DFT (PBEsol) run on Ga3BAsSb2P (Pm) finished: transverse speed of sound in a polycrystal = 2.802 km/s, elastic Debye temperature = 331.0 K
DFT (LDA) run on BaMn2BiAs (I4mm) (remark: not the ground state) finished: calculated band gap = 0.00 eV
DFT (PBEsol) run on Be2Zn3S4Te (R3m) finished: calculated smallest direct gap = 1.402 eV
DFT (PBEsol) run on CsHS (P2_1/m), (010)-plane biaxial strain: +0.5% (remark: without LO-TO splitting) finished: top optical phonon = 2568 cm⁻¹